DFT results

With scalar-relativistic ωB97M-V, we obtain for an isolated H⁰–Ir⁰ atom pair (different orbitals for different spins, lowest state found) (remark: unlike r2SCAN's) an excess of α over β electrons at an interatomic distance of 0.6 Å of 2, an excess of α over β electrons at an interatomic distance of 0.7 Å of 2 and an excess of α over β electrons at an interatomic distance of 0.8 Å of 2.
Calculations on a single-atom F adsorbate on the Se face of unsupported Janus 2H MoSSe monolayer with HSE06 yield a stable charge state at midgap Fermi level of -1 e, a maximum stable charge state of 1 e and a lower limit of the stable charge-state range of -1 e.
With r2SCAN+rVV10, we obtain for free-standing TiO<sub>2</sub> in the rutile structure (P42/mnm, (100) slab, thickness = 6 cation layers) (3 × (NH in place of O) per 54 Å² on each face, 2×2 supercell) (remark: not checked against measurements; sensitive to the arrangement of H) an absolute difference in E<sub>vac</sub> between the top and bottom surfaces of 0.03 eV and an ionisation energy minus that of the adsorbate-free film (taken from the bulk valence band edge, mean of both sides) of -1.46 eV.
With r2SCAN-D4//ωB97X-D3(BJ), we obtain for the gas-phase dissociative ionization e⁻ + SiMe3(OAc) → SiMe2(OAc) + CH3⁺ + 2 e⁻ (remark: not checked against measurements) a 0 K thermochemical limit for the reaction of 13.77 eV.
Calculations on the gas-phase dissociative ionization e⁻ + Y(OMe) → Y + OCH3⁺ (rearranged) + 2 e⁻ with r2SCAN-D4//ωB97X-D3(BJ) (remark: not checked against measurements; an atom's spin-orbit lowering may be too small) yield a 0 K thermochemical limit for the reaction of 12.19 eV.
With PBEsol, we obtain for Si–vacancy pair on the Zr sublattice in zirconium monosilicide (space group Cmcm) (remark: the same calculation in r2SCAN missed its lab check on diffusion in compounds; a lower path may exist) a c-axis migration barrier of 2.71 eV, an activation enthalpy for diffusion parallel to c, ΔH<sub>f</sub> + ΔH<sub>m</sub>, at stoichiometry and 300 °C of 7.93 eV and a c-direction migration barrier E<sub>m</sub> (reference: lowest metastable intermediate on the path) of 2.63 eV.
With r2SCAN+rVV10, we obtain for GaN (wurtzite), B content 8.33% of cation sites ((0001) film, in-plane biaxial strain -1%, a single quasi-random Ga<sub>44</sub>B<sub>4</sub>N<sub>48</sub> configuration) a mass density ρ of 6.170 g/cm^3, an ω<sub>eff</sub>,⊥ of the polar phonons (⊥ c) of 586 1/cm and an effective polar phonon frequency parallel to c of 545 1/cm.
With binary-encounter-Bethe (BEB) theory on Hartree-Fock orbitals with an ωB97M-V threshold, we obtain for gaseous Mo(O)HCl (name: chlorohydridooxomolybdenum) (remark: not checked against measurements; Hartree-Fock's electronic state may differ from DFT's) a maximum total electron-impact ionization cross section of 8.77 Å² and an electron energy at the ionization cross section maximum of 78 eV.
With HSE06, we obtain for a Nb atom occupying an Al lattice site in α-alumina (lowest-energy configuration for each charge state) (remark: the supercell may bias an open shell's anisotropy; not checked against measurements) a P<sub>min</sub> (q = 0), lowest principal value of the elastic dipole tensor P<sub>ij</sub> (P > 0 for expansion) of 15.2 eV, a middle principal value of the elastic dipole tensor P<sub>ij</sub> at q = 0 (positive = expands the crystal) of 17.8 eV and a highest principal component of the elastic dipole tensor, P<sub>max</sub> (charge state 0, positive for expansion of the host) of 17.8 eV.
With HISS, we obtain for the peroxide state of self-trapped holes (charge +2) in amorphous In-Zn oxide with cation ratio In:Zn = 1:1 (location: within a few Å of O (VBM site), original bonds: Zn 1.95 Å, Zn 1.97 Å, Zn 2.00 Å, In 2.23 Å) (remark: a learned potential made the glass; not checked against measurements, and a related check on crystals missed; one site in one model) an E<sub>CBM</sub> - E(2+/0) of 1.95 eV and an E(2+/0) - E<sub>VBM</sub> of 0.86 eV.
With HSE06, we obtain for a Zn atom occupying an In lattice site in bixbyite indium oxide (space group Ia-3) (charge +1, spin 1, on the In site with 6 O at a mean 2.19 Å, about C2 symmetry, nucleus: In with 6 O at 2.15 to 2.26 Å, 2.26 Å from the atom with the most spin, mean of 2 alike) (remark: a lower, rearranged state exists; the isotropic part lacks core polarization) an isotropic part of the ¹¹⁵In hyperfine interaction of -33.9 MHz and an anisotropic ¹¹⁵In hyperfine interaction constant b (A∥ = a + 2b) of -1.02 MHz.
With HSE06 on r2SCAN geometries, we obtain for an O atom (bonded to 1 In, 2 Ga and 1 Zn; 3.46 Å from the defect) at interstitial H (charge -1; as a hydroxyl; nearest metals Zn at 2.4 Å, Zn at 2.5 Å, Ga at 2.5 Å, Ga at 2.5 Å and In at 2.8 Å) in amorphous InGaZnO<sub>4</sub> (remark: such values missed their lab check; a learned potential made the glass; metals trap two of the electrons, and in HSE06 such forms are almost never as stable as charge +1) an oxygen-17 quadrupolar coupling C_Q of 2.16 MHz.
With r²SCAN, we obtain for an In atom (bonded to 5 O; to 6 O without the defect; 2.29 Å from the defect) at an O vacancy holding one H (charge -1; as H on metal; the missing O was bonded to 3 In and 1 Ga; nearest metals Ga at 1.6 Å, In at 1.7 Å, In at 2.3 Å, In at 2.5 Å and Ga at 3.7 Å) in amorphous In-Ga-Zn oxide (In:Ga:Zn = 3:2:1) (remark: not checked against measurements; a learned potential made the glass; it may ionize in a larger cell; metals trap two of the electrons, and in HSE06 such forms are almost never as stable as charge +1; without the cell's charged background, about 0.2 eV higher per unit of positive charge; with the core hole its sign may differ) an In 1s binding energy shift in the initial-state approximation, relative to the In mean in the pristine film of 0.19 eV and an initial-state contribution to the In 1s binding energy shift, referenced to the same atom with no defect present of 0.30 eV.
With RPBE//r2SCAN+rVV10, we obtain for the etch step (*O)Si(CH3)3 + HCl(g) → *OH + SiCl(CH3)3(g) (HCl breaking the last Si-O back bond) on tetragonal α-cristobalite SiO<sub>2</sub>(101) slab covered by 2.4 OSi(CH3)3 and 2.4 OH per nm² (periodic surface cell, 1.63 nm² in area) (remark: not checked against measurements) an adsorption energy before reaction (negative if bound) of 0.02 eV, an energy of the separated products relative to the separated reactants of -1.22 eV, a reaction energy with products still adsorbed, relative to the separated reactants of -0.90 eV and a desorption energy of the product molecule of -0.32 eV.
With scalar-relativistic CCSD(T), we obtain for an isolated He⁰–Rh⁰ atom pair (lowest electronic state found, relative to the separated-atom limit) (remark: not checked against measurements) an interaction energy at a separation of 2.4 Å of 0.150 eV, an interaction energy at a separation of 2.6 Å of 0.095 eV and an interaction energy at a separation of 2.8 Å of 0.059 eV.
Calculations on aqueous-phase Si–H scission by HF<sub>2</sub>⁻ in the SiH(SiH<sub>3</sub>)<sub>2</sub>-H cluster model of Si (no further explicit waters, etchant at 1 mol/L, associative path) with DLPNO-CCSD(T)/CBS//B3LYP-D4 plus ωB97M-V/SMD solvation (remark: this method missed its lab check; with so few waters the separated reactants lie too high, so the etchant seems too reactive) yield a Gibbs energy change ΔG for forming the prereaction complex from the separated reactants at 25 °C of 27.4 kJ mol⁻¹, a relative Gibbs energy of TS1 (Si-F formation, 25 °C, separated reactants taken as zero) of 79.4 kJ mol⁻¹, a G(adduct intermediate) − G(separated reactants) at 25 °C of 55.8 kJ mol⁻¹, a free energy of the second transition state (Si–H bond breaking and hydrogen transfer) with respect to the isolated reactants at 25 °C of 76.6 kJ mol⁻¹ and a ΔG of the product complex vs. separated reactants (25 °C) of -53.2 kJ mol⁻¹.